Simulation summary

InGaZnO4 with an amorphous structure, O atom (neighbours Ga at 2.05 Å (which has 6 O), Zn at 2.05 Å (5 O), Ga at 2.09 Å (4 O), In at 2.15 Å (5 O); 2.85 Å from the defect) at an O vacancy (charge 0; the missing O was bonded to 2 Ga and 1 Zn; nearest metals Ga at 1.6 Å, Zn at 1.6 Å, Ga at 1.7 Å, Zn at 3.1 Å and In at 3.3 Å) | r2SCAN with a full core hole (remark: such values missed their lab check; a learned potential made the glass) | ΔE_onset (O K-edge XAS, relative to the same atom without the defect) -0.04 eV | shift in the center of gravity of the O K-edge absorption relative to the same atom without the defect -0.12 eV
In2O3 with an amorphous structure, O atom (neighbours In at 2.05 Å (which has 4 O), In at 2.12 Å (6 O), In at 2.20 Å (5 O); 2.12 Å from the defect) at an O vacancy (charge +2; the missing O was bonded to 4 In; nearest metals In at 2.2 Å, In at 2.5 Å, In at 2.9 Å, In at 3.0 Å and In at 3.6 Å) | LAK with a full core hole on r2SCAN geometries (remark: such values missed their lab check; a learned potential made the glass) | ΔE_onset (O K-edge XAS, relative to the same atom without the defect) -0.31 eV | shift in the center of gravity of the O K-edge absorption relative to the same atom without the defect -0.41 eV
Ga2O3 with an amorphous structure, O atom (neighbours Ga at 1.76 Å (which has 4 O), Ga at 1.84 Å (4 O), Ga at 2.31 Å (5 O); 2.77 Å from the defect) at an O vacancy (charge +2; the missing O was bonded to 3 Ga; nearest metals Ga at 2.1 Å, Ga at 2.4 Å, Ga at 3.0 Å, Ga at 3.2 Å and Ga at 3.5 Å) | r2SCAN with a full core hole (remark: such values missed their lab check; a learned potential made the glass; the structure isn't a minimum in HSE06; includes a lasting rearrangement of the glass) | ΔE_onset (O K-edge XAS, relative to the same atom without the defect) -0.05 eV | shift in the center of gravity of the O K-edge absorption relative to the same atom without the defect 0.14 eV
amorphous In-Ga-Zn oxide (In:Ga:Zn = 4:1:1), O atom (neighbours Ga at 1.96 Å (which has 4 O), Zn at 2.01 Å (4 O), In at 2.05 Å (4 O); 1.81 Å from the defect) at an O vacancy (charge +2; the missing O was bonded to 3 In and 1 Ga; nearest metals Ga at 1.6 Å, In at 2.1 Å, In at 2.5 Å, In at 2.8 Å and In at 3.3 Å) | LAK with a full core hole on r2SCAN geometries (remark: such values missed their lab check; a learned potential made the glass) | ΔE_onset (O K-edge XAS, relative to the same atom without the defect) -0.49 eV | shift in the center of gravity of the O K-edge absorption relative to the same atom without the defect -0.38 eV
In-Zn-O in the amorphous phase (In:Zn at. ratio 1:3), O atom (of a hydroxyl; neighbours Zn at 2.04 Å (which has 5 O), Zn at 2.10 Å (4 O), In at 2.32 Å (6 O); H at 0.970 Å; 0.97 Å from the defect) at interstitial H (charge +1; as a hydroxyl; nearest metals Zn at 2.4 Å, Zn at 2.4 Å, Zn at 2.4 Å, In at 2.5 Å and In at 2.7 Å) | r2SCAN with a full core hole (remark: such values missed their lab check; a learned potential made the glass) | ΔE_onset (O K-edge XAS, relative to the same atom without the defect) 1.88 eV | shift in the center of gravity of the O K-edge absorption relative to the same atom without the defect 0.67 eV
amorphous mixed oxide of indium, gallium and zinc in the atomic proportions 10:1:1, O atom (neighbours Ga at 1.87 Å (which has 4 O), In at 2.09 Å (5 O), In at 2.10 Å (4 O); 2.35 Å from the defect) at an O vacancy (charge 0; the missing O was bonded to 3 In; nearest metals In at 1.7 Å, In at 2.1 Å, In at 2.1 Å, In at 3.1 Å and In at 3.6 Å) | r2SCAN with half a core hole (remark: such values missed their lab check; a learned potential made the glass) | ΔE_onset (O K-edge XAS, relative to the same atom without the defect) -0.66 eV | shift in the center of gravity of the O K-edge absorption relative to the same atom without the defect -0.10 eV
amorphous mixed oxide of indium, gallium and zinc in the atomic proportions 5:1:6, O atom (neighbours Zn at 1.96 Å (which has 4 O), Zn at 1.99 Å (4 O), In at 2.05 Å (5 O); 3.53 Å from the defect) at an O vacancy (charge 0; the missing O was bonded to 2 In and 1 Ga; nearest metals Ga at 1.5 Å, In at 1.8 Å, Zn at 3.2 Å, In at 3.3 Å and Zn at 3.4 Å) | r2SCAN with a full core hole (remark: such values missed their lab check; a learned potential made the glass; includes a lasting rearrangement of the glass) | ΔE_onset (O K-edge XAS, relative to the same atom without the defect) 0.50 eV | shift in the center of gravity of the O K-edge absorption relative to the same atom without the defect 0.03 eV
amorphous In-Ga-Zn oxide (In:Ga:Zn = 3:1:1), O atom (of a hydroxyl; neighbours Ga at 2.04 Å (which has 5 O), In at 2.28 Å (5 O), In at 2.34 Å (6 O); H at 0.979 Å; 0.98 Å from the defect) at interstitial H (charge +1; as a hydroxyl; nearest metals Ga at 2.5 Å, Zn at 2.6 Å, In at 2.7 Å, In at 2.9 Å and In at 3.1 Å) | LAK with a full core hole on r2SCAN geometries (remark: such values missed their lab check; a learned potential made the glass) | ΔE_onset (O K-edge XAS, relative to the same atom without the defect) 2.02 eV | shift in the center of gravity of the O K-edge absorption relative to the same atom without the defect 0.81 eV
amorphous In-Ga oxide (In:Ga = 3:1), O atom (neighbours In at 1.99 Å (which has 4 O), In at 2.05 Å (5 O), In at 2.13 Å (6 O); 2.01 Å from the defect) at an O vacancy (charge +2; the missing O was bonded to 3 In; nearest metals In at 2.2 Å, In at 2.3 Å, In at 2.3 Å, In at 3.6 Å and In at 3.6 Å) | LAK with a full core hole on r2SCAN geometries (remark: such values missed their lab check; a learned potential made the glass) | ΔE_onset (O K-edge XAS, relative to the same atom without the defect) 0.07 eV | shift in the center of gravity of the O K-edge absorption relative to the same atom without the defect 0.38 eV
amorphous In-Ga-Zn oxide (In:Ga:Zn = 1:3:6), O atom (of a hydroxyl; neighbours Zn at 2.00 Å (which has 4 O), Zn at 2.12 Å (5 O), Zn at 2.19 Å (5 O); H at 0.990 Å; 0.99 Å from the defect) at interstitial H (charge +1; as a hydroxyl; nearest metals Zn at 2.4 Å, Zn at 2.5 Å, Zn at 2.6 Å, Zn at 2.8 Å and Zn at 2.9 Å) | r2SCAN with half a core hole (remark: such values missed their lab check; a learned potential made the glass; includes a lasting rearrangement of the glass) | ΔE_onset (O K-edge XAS, relative to the same atom without the defect) 1.42 eV | shift in the center of gravity of the O K-edge absorption relative to the same atom without the defect 0.88 eV
amorphous mixed oxide of indium, gallium and zinc in the atomic proportions 2:1:1, O atom (neighbours Zn at 2.00 Å (which has 3 O), In at 2.06 Å (5 O), In at 2.11 Å (5 O); 2.92 Å from the defect) at an O vacancy (charge 0; the missing O was bonded to 3 In and 1 Zn; nearest metals Zn at 1.8 Å, In at 1.9 Å, In at 2.1 Å, In at 2.2 Å and In at 3.6 Å) | r2SCAN with a full core hole (remark: such values missed their lab check; a learned potential made the glass; includes a lasting rearrangement of the glass) | ΔE_onset (O K-edge XAS, relative to the same atom without the defect) -1.14 eV | shift in the center of gravity of the O K-edge absorption relative to the same atom without the defect 0.09 eV
amorphous mixed oxide of indium, gallium and zinc in the atomic proportions 4:2:3, O atom (neighbours Ga at 1.81 Å (which has 4 O), Zn at 1.92 Å (4 O), In at 2.23 Å (5 O); 3.45 Å from the defect) at an O vacancy (charge 0; the missing O was bonded to 2 In and 2 Zn; nearest metals In at 1.7 Å, In at 2.2 Å, Zn at 2.2 Å, Zn at 2.6 Å and In at 3.4 Å) | r2SCAN with a full core hole (remark: such values missed their lab check; a learned potential made the glass) | ΔE_onset (O K-edge XAS, relative to the same atom without the defect) -0.49 eV | shift in the center of gravity of the O K-edge absorption relative to the same atom without the defect 0.42 eV
amorphous mixed oxide of indium, gallium and zinc in the atomic proportions 1:1:4, O atom (neighbours Ga at 1.90 Å (which has 5 O), In at 2.10 Å (6 O), Zn at 2.11 Å (4 O), Zn at 2.20 Å (4 O); 2.79 Å from the defect) at an O vacancy (charge 0; the missing O was bonded to 1 Ga and 3 Zn; nearest metals Zn at 1.5 Å, Ga at 1.6 Å, Zn at 2.2 Å, Zn at 2.6 Å and Zn at 2.8 Å) | LAK with a full core hole on r2SCAN geometries (remark: such values missed their lab check; a learned potential made the glass; includes a lasting rearrangement of the glass) | ΔE_onset (O K-edge XAS, relative to the same atom without the defect) -0.14 eV | shift in the center of gravity of the O K-edge absorption relative to the same atom without the defect -0.25 eV
amorphous mixed oxide of indium, gallium and zinc in the atomic proportions 1:3:2, O atom (neighbours Ga at 1.90 Å (which has 3 O), Ga at 1.91 Å (4 O), Zn at 2.17 Å (5 O), In at 2.19 Å (5 O); 2.96 Å from the defect) at an O vacancy (charge 0; the missing O was bonded to 1 In and 2 Ga; nearest metals Ga at 1.5 Å, Ga at 1.6 Å, In at 2.7 Å, Zn at 3.3 Å and In at 3.5 Å) | r2SCAN with half a core hole (remark: such values missed their lab check; a learned potential made the glass) | ΔE_onset (O K-edge XAS, relative to the same atom without the defect) -0.51 eV | shift in the center of gravity of the O K-edge absorption relative to the same atom without the defect -0.05 eV
amorphous mixed oxide of indium, gallium and zinc in the atomic proportions 1:1:2, O atom (neighbours Ga at 1.86 Å (which has 4 O), Zn at 1.97 Å (4 O), In at 2.04 Å (5 O); 3.13 Å from the defect) at an O vacancy (charge 0; the missing O was bonded to 1 In and 2 Ga; nearest metals Ga at 1.5 Å, Ga at 1.6 Å, In at 2.3 Å, Zn at 3.1 Å and Ga at 3.4 Å) | r2SCAN with half a core hole (remark: such values missed their lab check; a learned potential made the glass) | ΔE_onset (O K-edge XAS, relative to the same atom without the defect) -0.80 eV | shift in the center of gravity of the O K-edge absorption relative to the same atom without the defect 0.02 eV